Simulation summary

compound & space group & theory & result \\
\hline
NaSrBrCl2 & P63mc & r2SCAN & energy relative to competing phases 60 meV atom⁻¹ \\
rocksalt ThGe & - & r2SCAN & energy relative to competing phases -153 meV atom⁻¹; D(EF) 0.24 per eV per atom \\
BaLiCl3 & Imma, #74 & r2SCAN & energy relative to competing phases 34 meV atom⁻¹ \\
PbBi2O6Te & Cmc2_1, #36 & r2SCAN & energy relative to competing phases 21 meV atom⁻¹ \\
HB4O5F3 & P1, #1 & r2SCAN & energy relative to competing phases 26 meV atom⁻¹ \\
Ir3Sc3SiP2 & P-62m, #189 & r2SCAN & energy relative to competing phases -76 meV atom⁻¹; D(EF) 0.35 per eV per atom \\
NbTaC2 & P6_3/mmc, #194 & r2SCAN & energy relative to competing phases -22 meV atom⁻¹ \\
In3Tl3TeS2 & P31m, #157 & r²SCAN+rVV10 & energy relative to competing phases 45 meV atom⁻¹ \\
LiCa2ScO4 & I4/mmm & r2SCAN & energy relative to competing phases 77 meV atom⁻¹ \\
SrRbPSe2S2 & Pnma, #62 & r²SCAN+rVV10 & energy relative to competing phases 2 meV atom⁻¹ \\